Task: estimate the HSE result for a neutral N vacancy (site 7 of 8) in Ga3InSc4N8 (space group P3m1, no. 156) (supercell size: 48 atoms) (remark: doubtful: the k-mesh, or the interpolation on it, may be too coarse).
Answer: calculated maximum bandgap in the neighbourhood of the Fermi energy 1.681 eV, total magnetic moment per cell 0.500 μB and largest atomic spin magnetic moment 0.051 μB

Q: What does HSE give for an Y4N2STe2(0 1 0) slab (space group C2/m, no. 12) (film thickness 7.9 Å)?
A: The specific surface energy is 0.96 J m⁻².